{"compound": "MnY₂MgB", "space_group": "P4/mmm, tetragonal", "method": "SCAN+rVV10", "remark": "doubtful: the average over energy may be far from the value at the Fermi level itself, and can even change the other way", "density of states within about 0.4 eV of the Fermi energy [states/eV per atom]": 0.465}
{"compound": "Cu₂MgGeTe₄", "space_group": "I-42m, tetragonal", "method": "r²SCAN", "formation enthalpy [eV atom⁻¹]": -0.3}
{"compound": "BiLa₄As₂Se", "space_group": "P2/m, monoclinic", "system": "neutral As antisite on the Se site, 32 atoms per supercell", "method": "vdW-DF-cx", "density of states within about 0.4 eV of the Fermi energy [states/eV per atom]": 0.291}
{"compound": "ZrBiLaSrO₆", "space_group": "R3, rhombohedral", "method": "SevenNet-l3i5 (machine-learned potential)", "C44 [GPa]": 33.27, "maximum phonon frequency at Γ (simulation cell) [cm⁻¹]": 591.3, "energy of mixing ΔE_mix (reference states: SrBi₂ZrO₆ and SrLa₂ZrO₆, both in space group R3) [meV/atom]": -7.726, "ν (Hill average)": 0.306, "polycrystalline longitudinal sound velocity [km s⁻¹]": 4.478, "aggregate shear-wave velocity VS [km s⁻¹]": 2.368}
{"compound": "ScSe₂", "system": "Ti substitutional on Sc in a sheet, 1 of 12 replaced", "method": "r²SCAN", "E_vac − E_VBM [eV]": 5.7}
{"compound": "NbRbI₄Cl₂", "space_group": "P-1, triclinic", "method": "HSE06", "remark": "doubtful: it includes the strain energy of another functional's geometry", "energy of mixing ΔE_mix (reference states: RbNbCl₆ and RbNbI₆, both in space group R-3) [meV/atom]": 8.999}
{"compound": "CuAgCdGeTe4", "space_group": "C2", "method": "r²SCAN", "mean atomic volume [A^3/atom]": 30}
{"compound": "Zn₃CuAu₂Sc₃(10-10) surface", "space_group": "P-62m, hexagonal", "system": "6.1-Å-thick slab", "method": "PBEsol", "vacuum work function [eV]": 3.6}
{"compound": "AgPd₃Fe", "space_group": "C2/m, monoclinic", "method": "PET-OMat-S (machine-learned potential)", "remark": "doubtful: the cells may differ in a second way, such as a distortion that only some of them made, so their differences needn't come from the stated change", "mean atomic volume [A^3/atom]": 15}
{"compound": "Ru₂MoZr₃Si₃", "space_group": "Cm, monoclinic", "system": "neutral Si vacancy (next to 1 Mo, 2 Ru and 6 Zr), 27-atom supercell, elemental reference states", "method": "PET-OMat-S (machine-learned potential)", "formation enthalpy [eV]": 3.6}
{"compound": "BaScP2O8", "space_group": "P-3m1", "method": "LDA", "density of states within about 0.4 eV of the Fermi energy [states/eV per atom]": 0.661}
{"compound": "Al₂Ga₃As₂P₃", "space_group": "F222, orthorhombic", "method": "r²SCAN", "hole effective mass (harmonic mean over directions) [m₀]": 0.243}
{"compound": "γ′-Ni3Al", "space_group": "Pm-3m", "system": "Li substituting for Al, 1 in 8", "method": "HSE06", "density of states within about 0.4 eV of the Fermi energy [states/eV per atom]": 0.243, "near-EF spin polarization [%]": -16.06, "cell spin magnetic moment [μ_B]": 9.711, "largest local magnetic moment (spin contribution) [μ_B]": 0.547}
{"compound": "MgCN2", "space_group": "I-42d", "system": "(110) surface, 6.3 Å film", "method": "HISS", "electron affinity χ [eV]": 1.6}
{"compound": "CuRbTe₃(001) surface", "space_group": "C2/c, monoclinic", "system": "3.8-Å-thick slab", "method": "r²SCAN", "E_vac − E_VBM [eV]": 5.0}
{"compound": "Mo₃Ta", "space_group": "P4/mmm, tetragonal", "system": "vanadium substitutional on Mo (site 1 of 4), 1 of 24 replaced", "method": "r2SCAN+SOC", "remark": "doubtful: it includes the strain energy of another functional's geometry", "energy of substitution [eV]": 0.3}